Calculations on loss of the cyclo-CCHCHCHCH ligand from Ru(cyclo-CCHCHCHCH)(C$_2$H$_5$)(CO)$_2$* to the Ru(0001) surface, leaving Ru(C$_2$H$_5$)(CO)$_2$* with RPBE//rev-vdW-DF2 (remark: this method puts whole depositions too far uphill; a ligand is bound by another atom than usual) yield a surface reaction energy ΔE, each adsorbate in its own cell of 0.23 eV.

With r²SCAN+rVV10, we obtain for the reaction Mo(MeCp)(CO)2(NO) → Mo(MeCp)(CO)(NO)* + CO (Mo(MeCp)(CO)2(NO) = dicarbonyl(methylcyclopentadienyl)(nitrosyl)molybdenum) at a full inhibitor layer of acetic acid (bound by AcOH + NH2* → C2H3O2* + NH3; 4.3 per nm²) on amorphous Si$_3$N$_4$, surface groups: 4.3 NH$_2$/nm² + 4.3 NH/nm² (1.16 nm² supercell) (remark: not checked against measurements; its edge-sharing tetrahedra may be unusually reactive; one patch of a glass that a learned potential made; the slab has a lower form) a reaction energy with the products still adsorbed, referenced to the separated reactants of 1.09 eV and an overall reaction energy, separated reactants to separated products of 1.29 eV.